DFT results

double perovskite MgLa2RhO6, (010)-oriented surface, 11.2 Å thin film; r2SCAN; surface energy 1.4 J/m2
Sc5Ag4In (P4/mmm), (110)-oriented surface, 9.6 Å thin film; r2SCAN+SOC (remark: doubtful: it includes the strain energy of another functional's geometry); surface energy 1.2 J/m2
Sn2Se3Te (Pmn21), free-standing 2D crystal, 1-layer slab; HSE06+D3(BJ); cleavage energy 0.5 J/m2
V5Al2 (C2/m); PBEsol; lowest optical phonon at the zone centre (negative if imaginary) 149.9 cm⁻¹
CaCuIn (P31m), neutral Cu-on-In antisite, 27-atom cell; r2SCAN+SOC; density of states within about 0.4 eV of the Fermi level 0.522 states/eV per atom
HfGaAl (P4/nmm), (100)-oriented surface, 7.7 Å thin film; r2SCAN+SOC; work function 4.2 eV
Mg2CdZn2Se5 (Imm2), (100)-oriented surface, 6.2 Å thin film; MACE-MPA-0 (machine-learned potential); surface energy 0.4 J/m2
barium zinc oxysulfide (Pca21), neutral S-site vacancy, 32-atom supercell, elemental reference states; r2SCAN; formation energy 3.8 eV
HfSeTe (P3m1), Bi-on-Se substitution (site 1 of 4), on 1 of 16 sublattice sites; BEEF-vdW; density of states within about 0.4 eV of the Fermi level 0.253 states/eV per atom
half-Heusler lithium zinc arsenide (F-43m), (110)-oriented surface, 8.3 Å thin film; rev-vdW-DF2; electron affinity 3.4 eV
Ba2Ti3Se8 (C2/m), (110)-oriented surface, 13.2 Å thin film; sX-LDA; electron affinity 3.6 eV
Tb2Ni2Sn (P4/mbm), (100)-oriented surface, 7.2 Å thin film; PBEsol+SOC; density of states within about 0.2 eV of the Fermi level 3.539 states/eV per atom; largest spin moment on one atom 5.748 μB; largest orbital moment on one atom, in size 1.926 μB
Cs2K2SnGeF12 (C2); r2SCAN; energy of mixing from CsKSnF6 and CsKGeF6 in the P312 structure 0.837 meV/atom
Zr2MoRh (Fm-3m); HSE06 (remark: doubtful: it includes the strain energy of another functional's geometry); formation energy -0.5 eV/atom
ScAgGa (P-62m), (10-10) surface, 19.2 Å film; r2SCAN+D3(BJ); surface energy 1.7 J/m2
low-temperature orthorhombic sodium cyanide (Pmmn), (001)-oriented surface, 14.6 Å thin film; HSE06; mean distance to the nearest neighbour 1.591 Å; distance between the film's outermost nuclei 13.18 Å; shortest distance between two atoms 1.164 Å
Mg2Pt9Ag (P4/mmm), Li-on-Mg substitution, on 1 of 4 sublattice sites; HSE06; substitution energy 0.9 eV
Fe7Co (P-6m2), (11-20)-oriented surface, 6.1 Å thin film; r2SCAN (remark: doubtful: this method may have relaxed the cell to another structure than the given one); density of states within about 0.2 eV of the Fermi level 0.561 states/eV per atom; spin polarisation near the Fermi level -49.73 %; largest spin moment on one atom 3.211 μB
Sc4HfN5 (Immm); GAM (remark: doubtful: it includes the strain energy of another functional's geometry); formation energy -1.3 eV/atom
Ba4Sr2N3H3 (C2/m); PBEsol; formation energy -0.6 eV/atom
HfTa5Mo6 (Immm); PBEsol (remark: without LO-TO splitting); highest zone-center phonon frequency 233 cm-1
Ag4Al5 (I4/mmm), (100)-oriented surface, 17.1 Å thin film; r2SCAN; mean distance to the nearest neighbour 2.767 Å; distance between the film's outermost nuclei 15.67 Å; shortest distance between two atoms 2.706 Å
Ba2LaTaO6 (R-3), Hf substituting for Ba, 12.5% Hf; LDA; computed widest gap near the Fermi level 3.060 eV; computed gap between filled and empty levels 0.483 eV
thortveitite-type scandium digermanate; r2SCAN+D3(BJ)-ATM; computed widest gap near the Fermi level 5.104 eV; computed gap between filled and empty levels 5.104 eV
ZrTaIr2 (P4/mmm), neutral Zr-on-Ta antisite, 32-atom cell; HSE12s; density of states within about 0.4 eV of the Fermi level 0.560 states/eV per atom
ZrNbCN (P3m1); r2SCAN; lattice constant a 3.140 Å; lattice constant c 5.464 Å
Ta4Mo3 (R3m), (11-20)-oriented surface, 11.3 Å thin film; BEEF-vdW; density of states within about 0.2 eV of the Fermi level 0.858 states/eV per atom
TiV3O6 (R3m), Mg-on-vanadium substitution (site 1 of 3), on 1 of 9 sublattice sites; r2SCAN+rVV10 (remark: doubtful: the cells may be in different spin or electronic states, so their differences needn't come from the stated change); density of states within about 0.4 eV of the Fermi level 0.344 states/eV per atom
MnCo5Al4 (P4/mmm), neutral Al-site vacancy (site 1 of 2), 40-site supercell; PBEsol+DMFT; largest lasting moment of a d shell in the paramagnet 3.449 μB; largest instantaneous moment of a d shell 3.635 μB
PuOBr (P4/nmm), (100) surface, 4.0 Å film; optPBE-vdW (remark: doubtful: it includes the strain energy of another functional's geometry); surface energy 0.5 J/m2
HfZr3V2N6 (P-1), neutral N self-interstitial, 24-site supercell; HSE06; density of states within about 0.4 eV of the Fermi level 0.204 states/eV per atom
Ba2Ag (Pnma), (010)-oriented surface, 7.1 Å thin film; r2SCAN; work function 2.5 eV